Simulation summary

With rev-vdW-DF2, we obtain for atomic H coadsorbed with a pre-existing CH3 adlayer (5.2 nm⁻²) on Si-terminated NiSi2(111) (periodic surface cell of 1.15 square nanometres) a net Bader charge on the adsorbate of -0.62 e, a work function change on adsorption of -0.02 eV and a highest harmonic wavenumber of the adsorbate of 1969 cm-1. With LAK on r2SCAN geometries, we obtain for an O atom (bonded to 1 In, 1 Ga and 1 Zn at 1.82 to 2.12 Å) (the higher in coupling of 2 such) in amorphous In-Ga-Zn-O (In:Ga:Zn = 1:3:6) (defect-free, melt-quenched sample 8) (remark: such values missed their lab check; a learned potential made the glass) a quadrupole coupling C_Q of ¹⁷O of 3.73 MHz. Calculations on a Zn atom (bonded to 4 O; 3.85 Å from the defect) at an O vacancy holding two H (charge 0; as two H on metals; the missing O was bonded to 1 In and 2 Ga; nearest metals Ga at 2.0 Å, Ga at 2.2 Å, In at 2.7 Å, In at 3.4 Å and In at 3.6 Å) in amorphous In-Ga-Zn-O (In:Ga:Zn = 3:1:1) with r2SCAN meta-GGA (remark: such values missed their lab check; a learned potential made the glass) yield a quadrupole coupling C_Q of ⁶⁷Zn of -12.6 MHz and a field-gradient asymmetry η of 0.40. Calculations on interstitial H (charge 0; as H on metal; nearest metals Zn at 1.8 Å, Zn at 2.4 Å, Ga at 2.4 Å, In at 2.5 Å and In at 2.9 Å) in InGaZnO4 in the amorphous state with HSE06 hybrid DFT (remark: not checked against measurements; a learned potential made the glass) yield an energy relative to the mean of the two neighbouring charge states (positive if this form is never stable, counting only the hydride at -1) of 2.16 eV. Calculations on an interstitial lithium atom complexed with oxygen-site nitrogen (Li_i–N_O) in beta-gallium oxide (space group C2/m) (charge +1, spin 1/2, on the O site with 3 Ga at a mean 1.87 Å, about C1 symmetry, nucleus: N with 3 Ga at 1.89 to 1.95 Å, part of the defect and with the most spin) with r2SCAN on HSE06 geometries yield a quadrupole coupling eQVzz/h of ¹⁴N of 4.03 MHz and a net spin on the atom (in its Voronoi cell) of 0.873 electrons. Calculations on the etch step (*Ge)2(*GeF)GeF + Cl2(g) → (*Ge)2GeClF + *GeClF (Cl2 breaking the Ge-Ge dimer bond) on Ge(100)-(2×1):F with one F per dimer atom (lateral cell size: 1.28 nm²) with r2SCAN+rVV10 (remark: its k-points omit Γ, so the gap may be too wide) yield a highest occupied level of the slab (before the step, relative to vacuum) of -7.30 eV and a lowest unoccupied level of the slab (before the step, relative to vacuum) of -5.94 eV. With PBEsol on HSE06 geometries, we obtain for titanium-site osmium (OsTi) in rutile titanium dioxide (space group P4_2/mnm) (charge +3, spin 1/2, about D2h symmetry, nucleus: O with 3 Ti at 1.85 to 2.00 Å, 4.61 Å from the atom with the most spin, mean of 4 alike) an isotropic ¹⁷O hyperfine coupling a of -1.34 MHz, an axial ¹⁷O hyperfine coupling b (A∥ = a + 2b) of -0.63 MHz, a quadrupole coupling eQVzz/h of ¹⁷O of 1.06 MHz and a net spin on the atom (in its Voronoi cell) of 0.003 electrons. Calculations on polar orthorhombic (Pca21) HfO2 with Er on 6.25% of the cation sites and compensating vacancies on 1.56% of the O sites ((111) film at +2% biaxial strain, one quasi-random Hf30Er2O63 cell, uniform polarization reversal with oxygen crossing the cation planes, through Pbcm) with DFT-LDA (remark: not checked against measurements) yield a switching barrier of 175.8 meV per formula unit, an energy of the reversed state relative to the start, with the dopants left in place of -3.4 meV per formula unit and a spontaneous polarization (half the charge switched along c) of 69.6 μC/cm². With r2SCAN-D4/SMD//B3LYP-D4, we obtain for Ge–Si bond oxidation by H2O2 in aqueous solution for the Ge(OSiH3)2(SiH3)-SiH3 cluster model of SiGe beneath its native oxide (3 additional explicit water molecules, 1 M etchant, stepwise oxidation) (remark: this method missed its lab check; in ωB97M-V/SMD it lies below a neighboring minimum, so is no barrier from that side) a Gibbs energy of the first transition state relative to the separated reactants (Si-O forms and 2 H transfers, 25 °C) of 57.5 kJ/mol. With r2SCAN-D4//ωB97X-D3(BJ), we obtain for the reactant complex (RC) for the ligand-exchange reaction Mo(CH3)3F3 + Al(CH3)3 → Mo(CH3)4F2 + Al(CH3)2F in the gas phase (singlet state) (remark: not checked against measurements) an enthalpy at 298 K relative to the separated reactants of -65.3 kJ/mol. With PBE0-D3(BJ)//ωB97X-D3(BJ), we obtain for the product complex of the gas-phase ligand exchange SiH(N(CH3)2)3 + Al(CH3)3 → SiH(CH3)(N(CH3)2)2 + Al(N(CH3)2)(CH3)2 (singlet state) (remark: not checked against measurements) an enthalpy at 298 K relative to the separated reactants of -113.1 kJ/mol. With harmonic transition-state theory on rev-vdW-DF2, we obtain for O loss from MoO2Cl2* to give MoOCl2* and O* on the Si-terminated (110) facet of Mo3Si already carrying 14.8 H adatoms per nm² (periodic surface cell of 1.35 square nanometres) (remark: this method missed its lab check on clean surfaces' barriers; the layer rearranges into a higher form than its reference, and a lower one may exist; an adsorbed state may be short-lived; a lower path, on which other bonds change too, may exist; may be too fast, as any rise to the separated fragments isn't counted) a log10 of the forward rate constant in s⁻¹ (200 °C) of 3.2, a log10 of the forward rate constant in s⁻¹ (300 °C) of 5.0 and a log10 of the forward rate constant in s⁻¹ (400 °C) of 6.2. With DFT (PBEsol), we obtain for the band of the O-H stretch of OH bonded to Hf (one mode per cell) at the reacting site after the step O-H* + O-Hf(OH)3* → (O)2Hf(OH)2* + H2O (earlier: HfCl4 binds at O-H and loses Cl as HCl, then H2O replaces the grafted group's Cl with OH, releasing HCl (three times)) on OH-terminated α-Al2O3(0001) with 15.3 bridging OH nm⁻² (slab model with a cell area of 1.4 nm²) (remark: not checked against measurements; the product may have lower forms; rough, from few k-points) an infrared intensity (per cell, summed over both in-plane directions) of 7.7 km/mol. Calculations on an aluminum vacancy complexed with oxygen-site nitrogen (VAl–NO) in rhombohedral lanthanum aluminate (defect charge of +2) with r2SCAN meta-GGA (remark: such values missed their lab check, which had only other elements) yield an initial-state La 3d binding-energy shift from the perfect crystal (one atom 4.1 Å from the defect's centre) of 0.12 eV. With ωB97X-D3(BJ), we obtain for gaseous La(iPr-fmd)3 (name: tris(N,N'-diisopropylformamidinato)lanthanum) a La-N distance (center to ligand) of 2.528 Å, a smallest N-La-N angle of 54 degrees and a largest N-La-N angle of 143 degrees. With PBEsol on HSE06 geometries, we obtain for a substitutional sulfur atom complexed with a substitutional platinum atom (SSi–PtSi) in diamond cubic silicon (space group Fd-3m) (charge +1, spin 1/2, about C1 symmetry, nucleus: Pt with 3 Si at 2.33 to 2.35 Å and 1 S at 2.45 Å, part of the defect and with the most spin) (remark: transition-metal guests' couplings missed their lab check; much of the isotropic part may be the PAW potential's error; the orbital term is left out, and may be large) an isotropic ¹⁹⁵Pt hyperfine coupling a of -69.7 MHz. With HSE06 hybrid DFT, we obtain for interstitial H (charge 0; as H on metal; nearest metals Zn at 1.7 Å, In at 2.0 Å, Zn at 2.7 Å, In at 2.8 Å and Zn at 3.2 Å) in amorphous In-Ga-Zn-O (In:Ga:Zn = 1:1:4) (remark: not checked against measurements; a learned potential made the glass; the structure isn't a minimum in HSE06) an energy relative to the mean of the two neighbouring charge states (positive if this form is never stable, counting only the hydride at -1) of 2.39 eV. Calculations on In migration by the vacancy mechanism in Pd2Si (space group P-62m) (on Pd's site, paired with a vacancy of Pd) with optB86b-vdW on r2SCAN geometries (remark: not checked against measurements; the host rearranges differently round the pair and the lone vacancy) yield a solute-vacancy binding energy (positive if they attract) of 0.24 eV. Calculations on Al(CH3)Cl2* → Al(CH3)Cl* + Cl* on Al/Cu-terminated η2-CuAl(001) (axes b < c < a) with RPBE//rev-vdW-DF2 (remark: this method puts whole depositions too far uphill) yield a reaction energy (each species adsorbed separately) of 0.19 eV. Calculations on As substituting for Ga near the interface of HfO2 on GaAs(110) (4.9 Å into the GaAs from interface 2, lower (110) GaAs surface against HfO2, 4 As nearest neighbours) with r2SCAN meta-GGA (remark: one site in one model; the same calculation in HSE06 missed its lab check) yield an effective correlation energy U (charge +1) of 0.40 eV, an effective correlation energy U (charge 0) of 0.92 eV and an effective correlation energy U (charge -1) of -0.60 eV. Calculations on a single interstitial Pd atom in a-Si3N4 (charge q = 0, average of all cells) with r2SCAN meta-GGA (remark: a learned potential made the glass; the guest binds to a flaw of the glass in some cells) yield a Bader charge of Pd (at the start of migration) of -0.15 e, a net spin moment (at the start of migration) of 0.0 μB, a distance from Pd to its nearest atom (at the start of migration) of 2.12 Å and a strain energy of the glass (at the start of migration) of 1.87 eV. With r2SCAN+rVV10, we obtain for a free-standing (011) slab of polar orthorhombic (Pca21) ZrO2 with 8 cation layers (38 Å² surface cell with 3 O chemisorbed on each side in a peroxide configuration, polar along [001]) (remark: not checked against measurements) a mean Bader charge of peroxide O bound to 2 cations (at the polarization's positive face) of -0.69 e. Calculations on an antiparallel bilayer of CdI2-type CaCl2 in AbC AcB stacking (sites lettered from the bottom, anions in capitals) with r2SCAN+rVV10 (remark: not checked against measurements) yield an electrostatic potential step (vacuum above minus below) of -70.4 mV, a mean electrostatic potential at the upper layer's atoms minus the lower's of -67.3 mV and an electron transfer from the lower layer to the upper of 1.14 ×10¹² cm⁻². Calculations on an O atom (of a hydroxyl; neighbours Zn at 2.02 Å (which has 4 O), In at 2.15 Å (6 O), In at 2.26 Å (6 O); H at 1.003 Å; 1.0 Å from the defect) at interstitial H (charge +1; as a hydroxyl; nearest metals Zn at 2.2 Å, Zn at 2.5 Å, In at 2.6 Å, In at 2.6 Å and In at 2.8 Å) in In-Zn-O in the amorphous phase (In:Zn at. ratio 1:2) (broadening width 1 eV, energies corrected to reproduce the experimental peak in ZnO) with r2SCAN with half a core hole (remark: not checked against measurements; a learned potential made the glass) yield a peak cross-section of the O K-edge absorption (1st of 2 peaks) of 0.64 Mb and a peak cross-section of the O K-edge absorption (2nd of 2 peaks) of 1.43 Mb. With r2SCAN+rVV10, we obtain for the reaction Si-O + HBr → Si-Br + H-O of one molecule with one Si-O bond in amorphous Si4O5N2 (at one 1.66 Å bond picked as typical, with the attacked Si bonded to 3 O and 1 N, and the leaving O to 2 Si at an angle of 93° to the bond) (remark: a learned potential made the glass; the attacked bond doesn't fully break) a computed gap of the cell at Γ (at the transition state) of 4.04 eV and a computed gap of the cell at Γ (in the product) of 4.01 eV. Calculations on the reaction Br* + H* → HBr (ligand's removal by adsorbed hydrogen; following HBr → Br* + H*) on uncovered Ta(110) surface (1.23 nm² simulation cell) with RPBE//r2SCAN+rVV10 (remark: not checked against measurements) yield a reaction energy (to the separated products) of 3.04 eV. Calculations on an O atom (neighbours Zn at 1.93 Å (which has 4 O), In at 2.14 Å (5 O), In at 2.16 Å (6 O), In at 2.47 Å (5 O); 2.23 Å from the defect) at an O vacancy holding one H (charge -1; as H on metal; the missing O was bonded to 3 In and 1 Zn; nearest metals In at 1.8 Å, In at 2.1 Å, Zn at 2.2 Å, In at 2.3 Å and Ga at 3.2 Å) in amorphous In-Ga-Zn-O (In:Ga:Zn = 2:1:1) with LAK ΔSCF on r2SCAN geometries (remark: not checked against measurements; a learned potential made the glass; it may ionize in a larger cell; metals trap two of the electrons, and in HSE06 such forms are almost never as stable as charge +1; without the cell's charged background, about 0.2 eV higher per unit of positive charge) yield a core-level O 1s binding-energy shift (relative to its element's mean in the defect-free film) of -0.75 eV. With LC-ωPBE-D3(BJ)/SMD//B3LYP-D4 with no outer waters, we obtain for the aqueous conversion of [Si(C3H2O4)2(OH)2]²⁻ (octahedral, singlet, ligand bound by 4 carboxyl O) to [Si(C3H2O4)2(OH)2]²⁻ (trigonal bipyramidal, singlet, ligand bound by 3 carboxyl O) (ligand, in any protonation state: malonate) (remark: not checked against measurements) a standard Gibbs energy change at 25 °C of 12.4 kJ/mol. With PBEsol on r2SCAN geometries, we obtain for Sb on Si's site in TiSi2 (space group Cmcm) (the lowest of the inequivalent sites) (remark: not checked against measurements) a solution energy (against bulk Sb and bulk Si) of 1.70 eV. With r2SCAN ΔSCF on r2SCAN+rVV10 geometries, we obtain for an F atom (bonded to Zn of the surface; accepting an H bond from O) of reacted NF3 (split into NO (with O from the slab, on O) and 3 × F (on Zn)) on ZnO(0001) (wurtzite, hydroxylated, 5.6 bridging OH/nm²) (at a coverage of 0.92/nm²) (remark: not checked against measurements; the slab has an unscreened polarization field; other products may be lower) a core-level F 1s binding-energy shift (relative to F bonded to N in gaseous NF3) of -7.86 eV, an initial-state part of the F 1s shift (relative to F bonded to N in gaseous NF3) of -5.71 eV and a final-state (screening) part of the F 1s shift (relative to F bonded to N in gaseous NF3) of -2.15 eV. With r2SCAN with HSE06 band edges, we obtain for zinc-site cobalt (CoZn) in ordered Mg0.5Zn0.5O (space group Pmc2_1) (ordered alloy, chemical potentials referenced to the elemental phases) (remark: not checked against measurements) a formation energy with Fermi level in mid gap of 1.11 eV and a most stable charge with Fermi level in mid gap of 0.00 e. With HSE06 hybrid DFT, we obtain for Ti migration by the interstitial mechanism in cubic BAs (space group F-43m) (path: the lowest for long-range travel, charge 0) (remark: not checked against measurements) a lowest principal value of the saddle's elastic dipole less the ground state's orientation average (positive if it expands the crystal) of -6.4 eV, a middle principal value of the saddle's elastic dipole less the ground state's orientation average (positive if it expands the crystal) of 0.6 eV and a highest principal value of the saddle's elastic dipole less the ground state's orientation average (positive if it expands the crystal) of 25.4 eV.